Computed values

Q: What does PBEsol+DMFT give for FeWP2 [P63/mmc]?
A: The largest lasting moment of a d shell in the paramagnet is 0.375 μB, the largest instantaneous moment of a d shell is 1.663 μB and the mass enhancement of the quasiparticles is 1.378.

Q: What does r2SCAN+D4 give for C8H12S4 [P-1] (at a pressure of 3 GPa) (remark: doubtful)?
A: The hole mass (harmonic mean over directions) is 2.253 m_e.